First-principles data

1. Pd₅Pt₂Al in Pbam, #55: DFT (r2SCAN) formation enthalpy -0.36 eV per atom
2. Na₂Ca(CO₃)₂ in R-3, #148: DFT (r2SCAN) in-plane (ab) electron effective mass 0.95 m₀, electron effective mass along the c axis 4.6 m₀
3. C₆H₁₀Ba₂O₁₂S₂ in P2₁/m, #11: r2SCAN+rVV10 density ρ 2.83 g/cc
4. Ba₄InSn₃ in Pmm2, #25: DFT (r2SCAN) modulus of rigidity 17.7 GPa, Young modulus 44.0 GPa, Poisson's ratio ν 0.25, density ρ 5.22 g/cc, B 28.8 GPa, universal anisotropy 0.47
5. Mg₁₇RhAl₁₁ in Cm, #8: DFT (r2SCAN) plasma frequency 3.45 eV, root-mean-square Fermi velocity 5.10 ×10⁵ m/s, resistivity–mean free path product (ρλ) 22.7 ×10⁻¹⁶ Ω m², ωp,min 3.35 eV, max. plasma freq. 3.59 eV, figure of merit ρλ along the optimal transport axis 21.0 ×10⁻¹⁶ Ω m²
6. Ba₂MnZrS₅ in Cmc2₁, #36: r2SCAN+rVV10 single-crystal elastic constant C44 22.9 GPa, single-crystal elastic constant C55 34.4 GPa, single-crystal elastic constant C66 32.7 GPa
7. stannite-type copper manganese tin selenide: DFT (r2SCAN) unsigned quadrupole coupling constant (QCC) of Mn 3.84 MHz, highest NQR transition frequency for Mn 1.15 MHz, Vzz(Sn) 0.08 ×10²¹ V/m², electric field gradient asymmetry η at the tin nucleus 0.29, Vzz(Se) 26.1 ×10²¹ V/m², electric field gradient asymmetry η at the selenium nucleus 0.01
8. La3Ag2 in I4/mmm: DFT (r2SCAN) modulus of rigidity 19.8 GPa, Young modulus 50.8 GPa, Poisson's ratio ν 0.28, density ρ 6.99 g/cc, B 39.1 GPa, universal anisotropy 0.24